Simulation summary

Compound, Symmetry, Functional, Result
orthorhombic MgTeO₄, Pbcn, r²SCAN, c-axis hole effective mass 4.1 mₑ; hole effective mass along a 4.3 mₑ; hole effective mass along the b axis 14 mₑ
rhombohedral Rb₃Li₃Sb₂, R3̄m, r2SCAN+rVV10, in-plane (ab) hole effective mass 3.5 mₑ; c-axis hole effective mass 1.6 mₑ
orthorhombic C₄H₈AgNO₂S, P2₁2₁2₁, r2SCAN+rVV10, hole effective mass along the b axis 2.6 mₑ; hole effective mass along a 3.6 mₑ; c-axis hole effective mass 9.1 mₑ
Tc2Br3F3, P2/c, r2SCAN+rVV10, hole mass 10° off the bc-plane normal 8.8 mₑ; hole effective mass along the b axis 12 mₑ; hole effective mass mh* at 10° from [001] 28 mₑ
monoclinic AlSeCl, C2/m, r2SCAN+rVV10, hole effective mass at 25° from [101] 0.55 mₑ; hole effective mass along the b axis 2.0 mₑ; hole effective mass at 18° from [101̄] 5.0 mₑ
monoclinic C₆H₁₃O₃P, P2₁/m, r2SCAN+rVV10, c-axis hole effective mass 1.6 mₑ; hole effective mass along the b axis 8.9 mₑ
rhombohedral CsTlB₂Cl₈, R3̄, r2SCAN+rVV10, in-plane (ab) hole effective mass 3.6 mₑ; c-axis hole effective mass 21 mₑ
orthorhombic LiCaN, Pnma, r²SCAN, hole effective mass along the b axis 1.3 mₑ; hole effective mass along a 4.3 mₑ; c-axis hole effective mass 10 mₑ
tetragonal Cs₂Ag₂ZrS₄, P4₂/mcm, r2SCAN+rVV10, in-plane (ab) hole effective mass 0.61 mₑ; c-axis hole effective mass 3.3 mₑ
CsRbMnCl4, P21/m, r2SCAN+U+rVV10, hole effective mass along the b axis 0.68 mₑ; hole effective mass along a 22 mₑ
monoclinic NaScB₂O₅, P2₁/c, r²SCAN, hole mass 7° off the bc-plane normal 6.6 mₑ; hole effective mass along the b axis 14 mₑ; hole effective mass mh* at 7° from [001] 33 mₑ
triclinic C₂₄H₂₄N₁₀O₂Pd, P1̄, r2SCAN+rVV10, hole effective mass at 22° from [110] 21 mₑ
orthorhombic Cs₂MnSiS₄, Fddd, r2SCAN+rVV10, hole effective mass along a 8.8 mₑ; hole effective mass along the b axis 21 mₑ
Li2VWO6, P1, r2SCAN+U, hole eff. mass (3° from a) 3.3 mₑ; effective mass of holes at 15° to the ac-plane normal 20 mₑ
monoclinic lithium pyrophosphate, C2/c, r²SCAN, hole effective mass mh* at 17° from [001] 5.4 mₑ; hole effective mass along the b axis 30 mₑ; hole mass 17° off the bc-plane normal 45 mₑ
K4Bi2O5, P-1, r²SCAN, hole eff. mass (4° from a) 3.3 mₑ; hole effective mass at 19° from [110] 36 mₑ; m* of holes at 11° from the normal to (001) 49 mₑ